According to HSE06, tin ditelluride (space group Pa-3) (-3% (111) biaxial strain) has a strain energy per atom of 3.829 meV per atom and an average in-plane normal stress (+ tensile, − compressive) of -0.545 GPa.